When the Mössbauer hyperfine parameters of 197Au in tetragonal Mg2AuZn (No. 123) is calculated with r2SCAN meta-GGA, the quadrupole splitting ΔE_Q of Au is -0.35 mm/s, the V_zz at the Au nucleus is -3.31 ×10²¹ V/m² and the gold electric field gradient (EFG) asymmetry parameter is 0.08.
We ran r²SCAN+rVV10 on orthorhombic Gd3UO4Br4 (No. 38) and found that its calculated bandgap in the monolayer limit is 0.78 eV, its calculated monolayer direct band gap is 0.84 eV and its calculated SOC-included band gap E_g of the monolayer is 0.57 eV.
We ran r2SCAN meta-GGA on tetragonal ScNiIrSi2 (No. 119) and found that its silicon electric field gradient (EFG) asymmetry parameter is 0.83.
When orthorhombic Sr2MgAu (No. 38) is calculated with r2SCAN meta-GGA, the abs(C_Q) for Au is 136 MHz and the highest Au NQR frequency is 70.0 MHz.
We ran r²SCAN+SOC on Fe3CoPd4 (C2/m) and found that its m_orb(Co) for M ∥ [1 0 0.48] is 0.091 Bohr magnetons and its m_orb(Co) for M ∥ [0.02 0 1] is 0.091 Bohr magnetons.
When antisite sulfur on the bismuth sublattice (SBi) in rhombohedral thallium bismuth sulfide (No. 166) is calculated with HSE06 hybrid DFT (remark: further charges may be stable), the transition level (+1/-1) above E_v is 0.24 eV and the transition level (+1/-1) below E_c is 0.59 eV.
When monoclinic AgCrTiS4 (No. 10) is calculated with r²SCAN+SOC, the orbital magnetic moment of chromium with spins along the b axis is -0.018 Bohr magnetons and the m_orb(Cr) for M ∥ [−0.05 0 1] is -0.018 Bohr magnetons.
We ran r²SCAN+SOC on cubic TaCoIrCu (No. 216) and found that its magnetocrystalline anisotropy coefficient is -2.37 MJ/m³ and its MCA energy is -0.81 meV per magnetic atom.
When the Mössbauer hyperfine parameters of 197Au in tetragonal SrMgAu2Si (No. 119) is calculated with r2SCAN meta-GGA, the quadrupole splitting ΔE_Q of Au is 3.12 mm/s, the V_zz at the Au nucleus is 28.8 ×10²¹ V/m² and the gold electric field gradient (EFG) asymmetry parameter is 0.35.
When trigonal Gd2GeBr2 (No. 164) is calculated with r²SCAN+SOC, the m_orb(Gd) for M ∥ [0.13 0.25 1] is 0.010 Bohr magnetons.
We ran HSE06 with a spin-orbit shift on the SnS/PbFI vdW heterojunction and found that its calculated E_g(PbFI) is 2.692 eV and its calculated E_g(SnS) is 2.126 eV.
We ran r²SCAN+U with HSE06's shift on glassy Al0.64Si0.29La0.07O1.16N0.33 (remark: a learned potential made the glass) and found that its calculated optical band gap (Tauc) is 5.270 eV and its refractive index n at λ = 633 nm is 1.778.
When the Mössbauer hyperfine parameters of 197Au in monoclinic Pt2Ag8Au (No. 12) is calculated with r2SCAN meta-GGA, the quadrupole splitting ΔE_Q of Au is 0.19 mm/s, the V_zz at the Au nucleus is 1.75 ×10²¹ V/m² and the gold electric field gradient (EFG) asymmetry parameter is 0.47.
We ran r²SCAN with HSE06 band edges on chlorine replacing oxygen (ClO) in triclinic Bi7Nb3O18 (No. 1) (1a position (0.12, 0.5, 0.43), optimal growth conditions for forming this defect) (remark: further charges may be stable) and found that its defect formation energy ΔH_D,q (q = +1, E_F = E_V) is -0.11 eV.
When Cl on O's site in HfGe2O6 (C2/c) (site 8f at 0.13 0.49 0.95, in the growth that favours it most) is calculated with r²SCAN with HSE06 band edges, the formation energy with the Fermi level at midgap is 0.59 eV.
When tetragonal Ti3Co2Ag (No. 123) is calculated with r²SCAN+SOC, the magnetocrystalline anisotropy coefficient is 0.026 MJ/m³ and the MCA energy is 0.0070 meV per magnetic atom.